Computed values

tetragonal perovskite SnTiO3; PBE; directional harmonic mean hole mass ⟨1/m_h*⟩⁻¹ 0.480 mₑ
NaH6TeO6F (R3, rhombohedral); PBEsol (remark: doubtful); directional harmonic mean hole mass ⟨1/m_h*⟩⁻¹ 6.267 mₑ
orthorhombic NaBF4; LDA (remark: doubtful); directional harmonic mean hole mass ⟨1/m_h*⟩⁻¹ 4.929 mₑ
Sr2ZrTiO6 (Amm2); LDA (remark: doubtful); directional harmonic mean hole mass ⟨1/m_h*⟩⁻¹ 1.380 mₑ
GaAs (F-43m, cubic), with the lattice vectors of GaP; LDA; directional harmonic mean hole mass ⟨1/m_h*⟩⁻¹ 0.140 mₑ [measured: unstrained GaAs (F-43m): hole mass = 0.48 m_e (density-of-states)]
BePbF4 (Pnma), at 1 GPa; rev-vdW-DF2 (remark: doubtful); directional harmonic mean hole mass ⟨1/m_h*⟩⁻¹ 3.275 mₑ
Cu2ScAlO4 (C2/m, monoclinic), ε_[010] = -1%, uniaxial; r²SCAN (remark: doubtful); directional harmonic mean hole mass ⟨1/m_h*⟩⁻¹ 5.016 mₑ
ZrBr4 (P2/c), +3% biaxial strain in the (001) plane, other dimensions held; GLLB-SC (remark: doubtful); directional harmonic mean hole mass ⟨1/m_h*⟩⁻¹ 1.965 mₑ
ZrSiO4 (I41/amd, tetragonal), +1.5% isotropic strain within the (100) plane; PW91; directional harmonic mean hole mass ⟨1/m_h*⟩⁻¹ 2.463 mₑ
ordered Cd0.5Zn0.5S0.5Se0.5 (Pmm2, orthorhombic); GLLB-SC; directional harmonic mean hole mass ⟨1/m_h*⟩⁻¹ 0.341 mₑ
Ga6NP5 (C222, orthorhombic); PBE; directional harmonic mean hole mass ⟨1/m_h*⟩⁻¹ 0.195 mₑ
LiSbO3 (R-3, rhombohedral); PBE (remark: doubtful); directional harmonic mean hole mass ⟨1/m_h*⟩⁻¹ 3.804 mₑ
ordered SrHf0.5Zr0.5O3 (C2/m, monoclinic); PBEsol (remark: doubtful); directional harmonic mean hole mass ⟨1/m_h*⟩⁻¹ 2.220 mₑ
Ge2Y2Te5 (P-3m1, trigonal); rev-vdW-DF2; directional harmonic mean hole mass ⟨1/m_h*⟩⁻¹ 0.552 mₑ
NiWO4 (P2/c), +0.75% uniaxial strain along [001]; PBEsol (remark: doubtful); directional harmonic mean hole mass ⟨1/m_h*⟩⁻¹ 1.641 mₑ
trigonal GeSb2Te4; optB88-vdW; directional harmonic mean hole mass ⟨1/m_h*⟩⁻¹ 0.065 mₑ
TiSiO4 (P-3m1, trigonal); PBE; directional harmonic mean hole mass ⟨1/m_h*⟩⁻¹ 1.162 mₑ
SiC (P3m1, trigonal), at 4.5 gigapascals; PBE; directional harmonic mean hole mass ⟨1/m_h*⟩⁻¹ 0.576 mₑ [measured: SiC (α, hexagonal, P63mc) at ambient pressure: hole mass = 1 m_e]
AlGaHfMoO8 (Cm, monoclinic), +1.2% isotropic strain within the (010) plane; GLLB-SC (remark: doubtful); directional harmonic mean hole mass ⟨1/m_h*⟩⁻¹ 8.414 mₑ
rock-salt RbBr (Fm-3m, cubic); PBE+D3(BJ); directional harmonic mean hole mass ⟨1/m_h*⟩⁻¹ 1.405 mₑ
InGaO3 (Cm, monoclinic), ε_[010] = +1.5%, uniaxial; PBEsol (remark: doubtful); directional harmonic mean hole mass ⟨1/m_h*⟩⁻¹ 3.464 mₑ
Zn2TiSnO6 (R3, rhombohedral), with the lattice vectors of Cd2TiSnO6; mBJ (remark: doubtful); directional harmonic mean hole mass ⟨1/m_h*⟩⁻¹ 1.473 mₑ
ordered Ga0.4Al0.6As (I-4m2, tetragonal), at 6 gigapascals; PBE; directional harmonic mean hole mass ⟨1/m_h*⟩⁻¹ 0.202 mₑ
ordered In0.75Ga0.25Se0.75S0.25, two-dimensional structure, +2.4% in-plane biaxial strain; r²SCAN; directional harmonic mean hole mass ⟨1/m_h*⟩⁻¹ 2.512 mₑ